| Compound | System | Theory | Remark | Result |
|---|---|---|---|---|
| amorphous gallium zinc oxide with an atomic Ga:Zn ratio of 1:1 | Zn atom (bonded to 4 O at 1.94 to 2.05 Å), sample 7, generated by quenching, no defect introduced | HSE06 on r2SCAN geometries | such values missed their lab check; a learned potential made the glass | quadrupole coupling C_Q of ⁶⁷Zn 23.1 MHz |
| amorphous In-Ga-Zn-O (In:Ga:Zn = 2:3:1) | Zn atom (bonded to 5 O; 2.13 Å from the defect) at an O vacancy holding one H (charge -1; as H on metal; the missing O was bonded to 2 In, 1 Ga and 1 Zn; nearest metals In at 2.1 Å, Zn at 2.1 Å, Ga at 2.3 Å, In at 2.9 Å and Ga at 3.4 Å) | LAK on r2SCAN geometries | such values missed their lab check; a learned potential made the glass; it may ionize in a larger cell; metals trap two of the electrons, and in HSE06 such forms are almost never as stable as charge +1 | quadrupole coupling C_Q of ⁶⁷Zn -15.4 MHz |
| amorphous gallium zinc oxide with an atomic Ga:Zn ratio of 1:2 | Zn atom (bonded to 5 O; 2.16 Å from the defect) at an O vacancy holding two H (charge +2; as one H on metal and a hydroxyl; the missing O was bonded to 1 Ga and 3 Zn; nearest metals Zn at 1.7 Å, Zn at 2.0 Å, Zn at 2.9 Å, Ga at 3.0 Å and Zn at 3.1 Å) | LAK on r2SCAN geometries | such values missed their lab check; a learned potential made the glass; includes a lasting rearrangement of the glass | quadrupole coupling C_Q of ⁶⁷Zn 17.9 MHz |
| amorphous In-Ga-Zn-O (In:Ga:Zn = 2:1:3) | Zn atom (bonded to 4 O; 3.77 Å from the defect) at interstitial H (charge -1; as a hydroxyl; nearest metals Zn at 2.5 Å, Ga at 2.7 Å, Zn at 2.7 Å, In at 2.9 Å and In at 2.9 Å) | LAK on r2SCAN geometries | such values missed their lab check; a learned potential made the glass; it may ionize in a larger cell; metals trap two of the electrons, and in HSE06 such forms are almost never as stable as charge +1; includes a lasting rearrangement of the glass | quadrupole coupling C_Q of ⁶⁷Zn 32.0 MHz |
| amorphous In-Ga-Zn-O (In:Ga:Zn = 1:1:2) | Zn atom (bonded to 3 O at 1.87 to 1.99 Å), sample 7, generated by quenching, no defect introduced | HSE06 on r2SCAN geometries | such values missed their lab check; a learned potential made the glass | quadrupole coupling C_Q of ⁶⁷Zn 50.4 MHz |
| amorphous In-Ga-Zn oxide (In:Ga:Zn = 2:1:2) | Zn atom (bonded to 4 O; 2.49 Å from the defect) at interstitial H (charge -1; as a hydroxyl; nearest metals Zn at 2.3 Å, Zn at 2.4 Å, In at 2.4 Å, Zn at 2.5 Å and Ga at 3.3 Å) | HSE06 on r2SCAN geometries | such values missed their lab check; a learned potential made the glass; it may ionize in a larger cell; metals trap two of the electrons, and in HSE06 such forms are almost never as stable as charge +1; the sign means little, as η is near 1 | quadrupole coupling C_Q of ⁶⁷Zn -17.7 MHz |
| melt-quenched amorphous InGaZnO4 (quench rate 3 K/ps) | Zn atom (bonded to 4 O at 1.91 to 2.00 Å), sample 6, generated by quenching, no defect introduced | r2SCAN | such values missed their lab check; a learned potential made the glass | quadrupole coupling C_Q of ⁶⁷Zn -16.6 MHz; field-gradient asymmetry η 0.26 |
| amorphous indium zinc oxide with an atomic In:Zn ratio of 2:1 | Zn atom (bonded to 5 O; to 4 O without the defect; 1.53 Å from the defect) at an O vacancy (charge +2; the missing O was bonded to 2 In and 1 Zn; nearest metals Zn at 1.5 Å, In at 2.1 Å, Zn at 2.7 Å, In at 2.9 Å and Zn at 3.1 Å) | HSE06 on r2SCAN geometries | such values missed their lab check; a learned potential made the glass | quadrupole coupling C_Q of ⁶⁷Zn 23.0 MHz |
| amorphous gallium zinc oxide with an atomic Ga:Zn ratio of 1:5 | Zn atom (with a share of the trapped electrons; neighbours O at 2.02, 2.03 and 2.24 Å; nearest metal Zn at 2.45 Å; 3.75 Å from the defect) at interstitial H (charge -1; as a hydroxyl; nearest metals Ga at 2.4 Å, Zn at 2.6 Å, Zn at 2.7 Å, Zn at 2.8 Å and Zn at 2.8 Å) | HSE06 on r2SCAN geometries | such values missed their lab check; a learned potential made the glass; metals trap two of the electrons, and in HSE06 such forms are almost never as stable as charge +1; includes a lasting rearrangement of the glass | quadrupole coupling C_Q of ⁶⁷Zn 22.2 MHz; field-gradient asymmetry η 0.57 |
| amorphous In-Ga-Zn-O (In:Ga:Zn = 5:1:6) | Zn atom (bonded to 4 O; 3.71 Å from the defect) at two interstitial H from a split H2 (charge 0; as one H on metal and a hydroxyl; the metals nearest to either H are Zn at 1.7 Å, Zn at 1.8 Å, In at 2.7 Å, Zn at 2.7 Å and Zn at 2.7 Å) | r2SCAN | such values missed their lab check; a learned potential made the glass | quadrupole coupling C_Q of ⁶⁷Zn 42.4 MHz; field-gradient asymmetry η 0.88 |
| amorphous indium zinc oxide with an atomic In:Zn ratio of 1:3 | Zn atom (bonded to 4 O; 3.79 Å from the defect) at an O vacancy (charge +2; the missing O was bonded to 4 Zn; nearest metals Zn at 2.2 Å, Zn at 2.4 Å, Zn at 2.5 Å, Zn at 2.8 Å and Zn at 3.5 Å) | r2SCAN | such values missed their lab check; a learned potential made the glass | quadrupole coupling C_Q of ⁶⁷Zn 24.2 MHz; field-gradient asymmetry η 0.70 |
| amorphous In-Ga-Zn oxide (In:Ga:Zn = 3:1:1) | Zn atom (bonded to 5 O at 1.91 to 2.49 Å), defect-free, quenched sample 8 | r2SCAN | such values missed their lab check; a learned potential made the glass | quadrupole coupling C_Q of ⁶⁷Zn -18.4 MHz; field-gradient asymmetry η 0.68 |
| amorphous In-Ga-Zn oxide (In:Ga:Zn = 5:1:3) | Zn atom (bonded to 4 O at 1.96 to 2.05 Å), defect-free, quenched sample 6 | HSE06 on r2SCAN geometries | such values missed their lab check; a learned potential made the glass | quadrupole coupling C_Q of ⁶⁷Zn -21.3 MHz |
| amorphous gallium zinc oxide with an atomic Ga:Zn ratio of 2:1 | Zn atom (bonded to 4 O and 1 H; to 4 O without the defect; 1.98 Å from the defect) at an O vacancy with one H 3.5 Å away (charge -1; as H on metal; the missing O was bonded to 2 Ga and 1 Zn; the metals nearest to the vacant site are Ga at 1.3 Å, Ga at 1.8 Å, Zn at 2.1 Å, Ga at 3.2 Å and Ga at 3.5 Å) | HSE06 on r2SCAN geometries | such values missed their lab check; a learned potential made the glass; metals trap two of the electrons; the sign means little, as η is near 1 | quadrupole coupling C_Q of ⁶⁷Zn 16.9 MHz |
| amorphous In-Ga-Zn-O (In:Ga:Zn = 1:3:6) | Zn atom (bonded to 4 O; 2.05 Å from the defect) at an O vacancy with one H 4.0 Å away (charge -1; as H on metal; the missing O was bonded to 2 Ga and 2 Zn; the metals nearest to the vacant site are Ga at 1.3 Å, Zn at 1.8 Å, Zn at 2.0 Å, Zn at 3.1 Å and Ga at 3.6 Å) | r2SCAN | such values missed their lab check; a learned potential made the glass; metals trap two of the electrons, and in HSE06 such forms are almost never as stable as charge +1; includes a lasting rearrangement of the glass; the sign means little, as η is near 1 | quadrupole coupling C_Q of ⁶⁷Zn 19.5 MHz; field-gradient asymmetry η 0.93 |
| amorphous In-Ga-Zn-O (In:Ga:Zn = 1:2:1) | Zn atom (with a share of the trapped electrons; neighbours O at 1.94, 2.09 and 2.33 Å; nearest metal Ga at 2.49 Å; 1.63 Å from the defect) at an O vacancy (charge 0; the missing O was bonded to 2 Ga and 1 Zn; nearest metals Zn at 1.6 Å, Ga at 1.7 Å, Ga at 2.3 Å, Ga at 2.8 Å and Zn at 3.7 Å) | LAK on r2SCAN geometries | such values missed their lab check; a learned potential made the glass; the sign means little, as η is near 1 | quadrupole coupling C_Q of ⁶⁷Zn -28.8 MHz; field-gradient asymmetry η 0.94 |